First-principles data

According to HISS, the (010) surface of Hg2CdTe3 (Cc) (6.9 Å film) has an ionization potential (IP) of 5.59 eV.
According to DFT-HSE06, In5Ag12Au2 (C2/m) (remark: doubtful: it includes the strain energy of another functional's geometry) has an enthalpy of formation of -0.02 eV/atom.
At the MS-PBEl level, Sb_Hf in HfSrO3 (R-3c) (1 in 6) (remark: doubtful: it includes the strain energy of another functional's geometry) shows a ΔE_sub of 7.78 eV.
At the rev-vdW-DF2 level, AlWNbTi (P4mm) shows an average DOS within approximately ±0.2 eV of the Fermi level of 0.558 states/eV per atom and a mean Fermi speed of 2.692 10⁵ m/s.
According to r2SCAN+D3(BJ), Ge_Al (next to 8 Al and 4 Cu) in Al4Cu (I4/mmm) (5% Ge) has an average DOS within approximately ±0.4 eV of the Fermi level of 0.309 states/eV per atom.
According to PET-OMAD-S (machine-learned potential), Na_Ca in Al3PdCa2 (P63/mmc) (1 in 12) has a ΔE_sub of 1.04 eV.
According to r2SCAN+SOC, V_Ga[0] (next to 6 Ga and 6 Ti) in GaNbTiC (P-6m2) (32-atom cell, from the pure elements) (remark: doubtful: it includes the strain energy of another functional's geometry) has a formation energy of 2.83 eV.
According to DFT-HSE06, the (100) surface of Ni4Co3Fe2 (C2/m) (10.0 Å film) (remark: doubtful: it includes the strain energy of another functional's geometry) has a surface formation energy of 2.03 J/m².
At the DFT-r2SCAN level, a (100) slab of Zn2BeTe3 (about 8 Å thick ({110} on the underlying cubic axes), with O for the outermost Te) shows an electron affinity of 4.83 eV.
According to r2SCAN+rVV10, a neutral Ge interstitial in Y2Ni4SnGe3 (P-4m2) (30-atom cell, from the pure elements) has a formation energy of 2.41 eV.
At the GAM level, Si_Ge in PtHfGe (Pnma) (1 in 8) shows a ΔE_sub of -1.13 eV.
According to DFT-PBEsol, Te_Se[0] in SnGeSeTe (R3m) (28-atom cell, from the pure elements) has a formation energy of 0.40 eV.
According to r2SCAN+D3(BJ), a neutral In-on-Sc antisite (site 2 of 2) in Sc2InN3 (C2/c) (36-atom cell, from the pure elements) has a formation energy of 4.66 eV.
According to DFT-PBEsol, Bi2In2AuAg3Sn2 (P3m1) has an enthalpy of formation of 0.12 eV/atom.
According to DFT-PBEsol, FeTaTiHf (Fmmm) (remark: doubtful: it relaxed to a cell whose proportions differ from the given one's by over 8%) has an average DOS within approximately ±0.4 eV of the Fermi level of 1.116 states/eV per atom, a degree of spin polarisation around E_F of -0.43 %, a maximum local spin moment of 0.514 μB and a ΔH_mix relative to Ti2TaFe (I4/mmm) and Hf2TaFe (I4/mmm) of 16.06 meV per atom.
According to BLYP, C_i[0] in Al3Zn5La2 (P-4m2) (30-atom cell) has an average DOS within approximately ±0.4 eV of the Fermi level of 0.433 states/eV per atom.
At the DFT-r2SCAN level, Y_Sc[0] in InSc2YN (P4/mmm) (30-atom cell) shows an average DOS within approximately ±0.4 eV of the Fermi level of 0.462 states/eV per atom.
According to rVV10, a neutral Mg vacancy (site 4 of 7) in Mg14NiSn (Amm2) (32-atom cell) has an average DOS within approximately ±0.4 eV of the Fermi level of 0.411 states/eV per atom.
According to PBEsol+DMFT, Al2CuCo3 (P4mm) has a largest long-lived d-shell local moment in the paramagnetic state of 0.640 μB and an instantaneous d-shell moment (maximum over sites) of 1.500 μB.
At the DFT-HSE06 level, the (010) surface of SrCF (C2/m) (6.1 Å film) shows a calculated E_g^dir of 4.389 eV.
At the r2SCAN+rVV10 level, Sr substituting for La in LaGe2NbO8 (I-4) (1 in 4) (remark: doubtful) shows a total spin magnetic moment of the cell of 0.271 μB and a maximum local spin moment of 0.014 μB.
According to PBEsol+DMFT, N_O (next to 1 Fe) in FeNaK2O3 (Cmme) (1 in 12) has a largest long-lived d-shell local moment in the paramagnetic state of 4.637 μB and an instantaneous d-shell moment (maximum over sites) of 4.670 μB.
At the DFT-HSE06 level, Sc4CS3 (Cmmm) shows an enthalpy of formation of -1.82 eV/atom.
According to DFT-r2SCAN, V_P[0] (next to 1 Al and 3 Ga) in Al2GaP3 (P3m1) (24-atom cell) has an average displacement of first-nearest-neighbor atoms away from the defect site of -0.121 Å and a maximum change in position of a host atom of 0.281 Å.